DFT results

Within DFT (r2SCAN), SnIn2Ir2RhY3 (Amm2, no. 38) is found to have an E_form of -0.9 eV atom⁻¹.